When an O atom (bonded to 1 In, 2 Ga and 1 Zn at 1.89 to 2.18 Å) in amorphous multicomponent oxide with In, Ga and Zn cations in a mole ratio of 2:3:1 (defect-free quenched configuration #7) is calculated with r2SCAN with semicore states (remark: such values missed their lab check; a learned potential made the glass; the sign means little, as η is near 1), the oxygen-17 quadrupolar coupling C_Q is 2.10 MHz.

When an O atom (bonded to 3 Ga; 3.52 Å from the defect) at an O vacancy holding one H (charge -1; as H on metal; the missing O was bonded to 2 Ga and 1 Zn; nearest metals Ga at 1.3 Å, Ga at 1.7 Å, Zn at 2.1 Å, Ga at 3.0 Å and Ga at 3.5 Å) in amorphous multicomponent oxide with In, Ga and Zn cations in a mole ratio of 1:4:1 is calculated with r2SCAN meta-GGA (remark: such values missed their lab check; a learned potential made the glass; metals trap two of the electrons, and in HSE06 such forms are almost never as stable as charge +1), the oxygen-17 quadrupolar coupling C_Q is 6.20 MHz and the EFG asymmetry parameter η is 0.34.

When an O atom (bonded to 2 In and 2 Zn at 2.08 to 2.16 Å) in amorphous multicomponent oxide with In, Ga and Zn cations in a mole ratio of 5:1:6 (defect-free quenched configuration #7) is calculated with LAK on r2SCAN geometries (remark: such values missed their lab check; a learned potential made the glass), the oxygen-17 quadrupolar coupling C_Q is 2.52 MHz.

We ran LAK on r2SCAN geometries on an O atom (bonded to 2 Ga and 1 Zn; 3.25 Å from the defect) at an O vacancy with one H 2.2 Å away (charge -1; as H on metal; the missing O was bonded to 1 Ga and 2 Zn; the metals nearest to the vacant site are Zn at 1.6 Å, Ga at 1.7 Å, Zn at 1.7 Å, Zn at 2.7 Å and Zn at 3.3 Å) in amorphous InGaZnO4 (remark: such values missed their lab check; a learned potential made the glass; it may ionize in a larger cell; metals trap two of the electrons, and in HSE06 such forms are almost never as stable as charge +1) and found that its oxygen-17 quadrupolar coupling C_Q is 4.50 MHz.